Task: estimate the PBE result for a V(Ti)× center in TiZr2N3 (space group P-3m1) (periodic cell with 24 atoms).
Answer: near-Fermi-level density of states (DOS, window half-width ≈ 0.4 eV) 0.322 states/eV per atom

Task: estimate the PBEsol result for LiCo6P4 (space group P-6m2).
Answer: near-Fermi-level density of states (DOS, window half-width ≈ 0.4 eV) 0.569 states/eV per atom

Q: What does PBEsol give for a neutral H interstitial in Zn2La (space group Fd-3m) (24-atom cell)?
A: The near-Fermi-level density of states (DOS, window half-width ≈ 0.4 eV) is 0.600 states/eV per atom.

Q: What does MS2 give for Ru3CoAl6 (space group P3m1)?
A: The near-Fermi-level density of states (DOS, window half-width ≈ 0.4 eV) is 0.546 states/eV per atom.

Task: estimate the LDA result for a Ta(Se)× center in TaMoS2Se2 (space group P-6m2) ((0001) biaxial strain ε = -3% (indexed on the ordered crystal's axes), 24 atoms per cell).
Answer: near-Fermi-level density of states (DOS, window half-width ≈ 0.4 eV) 0.301 states/eV per atom

Q: What does r²SCAN+SOC give for a V(C)× center (next to 4 Ti and 2 W) in Ti3WC2 (space group Ima2) (periodic cell with 24 atoms)?
A: The near-Fermi-level density of states (DOS, window half-width ≈ 0.4 eV) is 0.620 states/eV per atom.

Task: estimate the PBE result for In6Al2N7As (space group Cm).
Answer: near-Fermi-level density of states (DOS, window half-width ≈ 0.4 eV) 0.062 states/eV per atom

Task: estimate the r²SCAN result for a Ge(Sb) center in γ-magnesium silver antimonide (site fraction 1/8).
Answer: near-Fermi-level density of states (DOS, window half-width ≈ 0.4 eV) 0.133 states/eV per atom

Task: estimate the r²SCAN result for a V(Al)× center (11-fold site) in δ-Pd2Al3 (periodic cell with 30 atoms).
Answer: near-Fermi-level density of states (DOS, window half-width ≈ 0.4 eV) 0.277 states/eV per atom

Q: What does PBEsol give for Ag3Cu3AlSn (space group Pm)?
A: The near-Fermi-level density of states (DOS, window half-width ≈ 0.4 eV) is 0.281 states/eV per atom.

Q: What does SCAN give for LaCu3Ni2 (space group Cmmm)?
A: The near-Fermi-level density of states (DOS, window half-width ≈ 0.4 eV) is 0.448 states/eV per atom.

Q: What does r²SCAN give for Y2AlSi2 (space group Immm)?
A: The near-Fermi-level density of states (DOS, window half-width ≈ 0.4 eV) is 0.399 states/eV per atom.

Task: estimate the r²SCAN result for a V(Sr)× center in cubic Laves phase SrAl2 (periodic cell with 48 atoms) (remark: doubtful: the average over energy may be far from the value at the Fermi level itself, and can even change the other way).
Answer: near-Fermi-level density of states (DOS, window half-width ≈ 0.4 eV) 0.506 states/eV per atom

Q: What does PBE give for BeCo (space group Pm-3m)?
A: The near-Fermi-level density of states (DOS, window half-width ≈ 0.4 eV) is 0.921 states/eV per atom, the spin polarisation in the vicinity of the Fermi level is -38.48 % and the largest on-site spin moment is 0.367 μB.

Q: What does LDA give for PdTeSe (space group P213)?
A: The near-Fermi-level density of states (DOS, window half-width ≈ 0.4 eV) is 0.525 states/eV per atom and the enthalpy of mixing ΔH_mix from the Pa-3 end members PdTe2 and PdSe2 is -3.556 meV/atom.

Task: estimate the PBE+D3(BJ) result for a La(Hf) center in HfZrSe2Te2 (space group P3m1) (site fraction 1/4) (remark: doubtful: the average over energy may be far from the value at the Fermi level itself, and can even change the other way).
Answer: near-Fermi-level density of states (DOS, window half-width ≈ 0.4 eV) 0.256 states/eV per atom